Calculated properties

niobium trialuminide (space group I4/mmm, No. 139), neutral missing aluminum atom (VAl)
functional: RPBE on r2SCAN geometries
remark: not checked against measurements
formation energy referenced to bulk Al: 2.06 eV

interstitial H near the interface of SiO2 on Si0.75Ge0.25(110) strained to Si, 9.4 Å into the Si0.75Ge0.25 from interface 2, bonded to 1 Ge + 1 Si at charge +1, bonded to 1 Si at charge -1, Fermi level at the VBM of Si0.75Ge0.25, against H2 molecules
functional: HSE06 hybrid DFT
remark: one site in one model; its depth differs with its charge; not checked against measurements
defect formation energy in charge state -1: 2.13 eV

V_O near the interface of orthorhombic HfO2 with its (100) face on amorphous SiO2, 5.7 Å into the amorphous SiO2 from interface 1, at a site bonded to 2 Si, Fermi level at the VBM of orthorhombic HfO2, against O2 molecules
functional: r2SCAN meta-GGA
remark: one site in one model; includes a wider rearrangement of the stack; not checked against measurements
defect formation energy in charge state +2: 2.24 eV
defect formation energy in charge state +1: 4.41 eV

CH2OH adsorbed on Rh(211) precovered with 5.6 Cl per nm², 1.07 nm² cell
functional: RPBE//rev-vdW-DF2
remark: the same calculation in rev-vdW-DF2 missed its lab check on clean surfaces
formation energy E_f with respect to gaseous CH4, H2O and H2: 1.96 eV
change in adsorption energy relative to the clean surface (positive = weaker binding): 0.61 eV

adsorbed CHOH on Mo(321) with preadsorbed I at 5.4 atoms/nm², 1.11 nm² surface supercell
functional: r2SCAN+rVV10//rev-vdW-DF2
remark: the same calculation in rev-vdW-DF2 missed its lab check on clean surfaces
formation energy E_f with respect to gaseous CH4, H2O and H2: 1.80 eV
change in adsorption energy relative to the clean surface (positive = weaker binding): 0.77 eV

interstitial Cl near the interface of amorphous HfO2 on amorphous In3GaZn2O8, 0.3 Å into the amorphous In3GaZn2O8 from interface 2, bonded to 1 O + 1 Zn at charge +1, bonded to 2 Hf + 1 Zn at charge -1, Fermi level at the VBM of amorphous In3GaZn2O8, against Cl2 molecules
functional: r2SCAN meta-GGA
remark: one site in one model; includes a wider rearrangement of the stack; the defect moves or rebonds away from this site; not converged with the cell's size; not checked against measurements
defect formation energy in charge state -1: 2.56 eV

surface-bound CH3CCHCCH on aluminum-terminated NiAl(100)
functional: optB88-vdW//rev-vdW-DF2
remark: the same calculation in rev-vdW-DF2 missed its lab check
formation energy ΔEf with respect to gaseous CH4 and H2: 4.15 eV

oxygen vacancy in amorphous indium–tungsten oxide (In:W atomic ratio 14:1), averaged over sites, Fermi level at EC, chemical potential from ½O2
functional: HISS
remark: a learned potential made the glass; not checked against measurements; single trapped electrons weren't searched, and may be lower in hybrids; some of its traps are shallow in r2SCAN, and may ionise in a larger cell; at some sites another trap is over 1 eV lower
formation energy in charge state 0: 3.84 eV

interstitial Si near the interface of Si4O5N2 on Si(001), 0.3 Å into the amorphous Si4O5N2 from interface 1, bonded to 1 N + 3 Si at charge +2, bonded to 1 O + 2 Si at charge -2, Fermi level at the VBM of Si, against Si
functional: HISS
remark: one site in one model; includes a wider rearrangement of the stack; a charge may be bound only by the small cell; not checked against measurements
defect formation energy in charge state -1: 3.57 eV

substitutional F at the O site in a-InGaZnO with In:Ga:Zn = 10:1:1, n-type limit (EF at the CBM), ½F2 and ½O2 reservoirs, O site with pre-defect bonds to In of 2.09, 2.15, 2.26 and 2.42 Å
functional: DD-PBE0
remark: a learned potential made the glass; not checked against measurements; one site in one model; the ion has left its site, so it's more like an interstitial near a neutral vacancy
formation energy in charge state -1: 0.27 eV

adsorbed Ni(CH2CHCH2) on the Ni-terminated δ-phase Ni2Si(100) slab (lattice parameters b < a < c) with a preadsorbed SiCl coverage of 8.6 nm⁻², 1.05 nm² surface supercell
functional: optB88-vdW//rev-vdW-DF2
remark: the same calculation in rev-vdW-DF2 missed its lab check on clean surfaces; the layer rearranges into a lower form than its reference
E_form (ref. Ni(s), CH4(g), H2(g)): 3.75 eV

vacancy on the Si site near the interface of the Hf0.5Zr0.5O2/SiO2 layers on Si(001), interface 1, SiO2 against the upper (001) face of Si, 1.7 Å into the Si, site bonded to 4 Si, Fermi level set to the Si valence-band maximum, relative to Si
functional: HISS
remark: one site in one model; includes a wider rearrangement of the stack; not checked against measurements
defect formation energy in charge state 0: 3.38 eV
defect formation energy in charge state -1: 4.91 eV